Calculated properties

Q: What does DFT (PBEsol) give for the band of the Hf-O stretch of OH bonded to Hf (mixed with the bend of OH bonded to Hf; the higher in wavenumber of 2 such; one mode per cell) at the reacting site before the step Hf-O-H* + ZrCl4 → Hf-O-ZrCl3* + HCl (earlier: HfCl4 binds at O-H and loses Cl as HCl, then H2O replaces the grafted group's Cl with OH, releasing HCl (three times)) on hydroxylated α-cristobalite SiO2(101) (single silanols, 4.9 OH/nm²) (cell area 1.6 nm²) (remark: such values missed their lab check in r2SCAN+rVV10; less sure, as it couples to atoms that were held)?
A: The harmonic frequency ω is 618 cm⁻¹.